## PPd2(311) surface (Fm-3m, #225), 8.5 Å thick film
HSE06 results
work function: 4.8 eV

## PdBiAs (P213), (001) surface, 6.3 Å film
r²SCAN+SOC results
work function: 4.3 eV

## CrS8Sb3 (R-3m, #166), two-dimensional (2D) nanosheet, 1L
r²SCAN+rVV10 results
work function: 5.5 eV

## Al4MoRu(100) surface (Cmmm, #65), 6.8 Å thick film
r²SCAN results
work function: 4.4 eV

## AlFeMnNb(110) surface (F-43m, #216), 8.3 Å thick film
LDA results
work function: 4.8 eV

## BiInSn(11-20) surface (P3m1, #156), 5.1 Å thick film
PBEsol results
work function: 3.8 eV

## InZr5(010) surface (Cmmm, #65), 6.8 Å thick film
r²SCAN+D3(BJ) results
work function: 3.8 eV

## Ag2Au6Mn(001) surface (C2/m, #12), 16.4 Å thick film
r²SCAN results
work function: 4.2 eV

## MoTa3W2(110) surface (P4/mmm, #123), 6.8 Å thick film
PBEsol results
work function: 4.8 eV

## AlCo3Ti2(100) surface (Cmmm, #65), 4.1 Å thick film
r²SCAN results
remark: doubtful
work function: 4.5 eV

## FeGa4IrY2(010) surface (Amm2, #38), 8.4 Å thick film
PBEsol results
remark: not the ground state
work function: 4.1 eV

## Ti2Co2Pd (P4/mbm), (101) surface, 9.3 Å film
HSE12s results
work function: 3.8 eV

## Bi2MgTe4, Pb-on-Bi substitution (Pb(Bi)) in a sheet, site fraction 1/8
HSE06 results
remark: doubtful
work function: 5.7 eV

## RuPtNiAl3 (P4mm), (110) surface, 4.3 Å film
HISS results
work function: 4.8 eV

## AuGeTe4, (100) film, about 10 Å thick (on the ordered crystal's own axes), with Se for the outermost Te
r²SCAN results
work function: 5.6 eV

## MoCuAl4 (P4/mmm), (101) surface, 13.5 Å film
HISS results
remark: doubtful: the cells may differ in a second way, such as a distortion that only some of them made, so their differences needn't come from the stated change
work function: 4.2 eV

## O8Ti3W(001) surface (Immm, #71), 10.0 Å thick film
HSE06 results
work function: 4.4 eV

## HfScZn2, (110)-oriented slab, ca. 9 Å thick, outermost hafnium exchanged for silver
PBEsol results
work function: 3.8 eV

## MoIr2 (I41/amd), (001) surface, 17.3 Å film
PBEsol results
work function: 5.1 eV

## HfZr2NbN4 (R-3m), (11-20) surface, 4.8 Å film
r²SCAN+SOC results
work function: 3.3 eV

## Co3FeGa2(110) surface (P4/mmm, #123), 4.0 Å thick film
r²SCAN results
work function: 4.7 eV

## CaSr3Zn2, (110)-oriented slab, around 8 Å in thickness
WC results
work function: 1.4 eV

## HfN4TiZr2(11-20) surface (P3m1, #156), 7.7 Å thick film
PBEsol results
work function: 3.8 eV

## Cu4HfY(101) surface (P4/mmm, #123), 9.3 Å thick film
HSE06 results
work function: 4.2 eV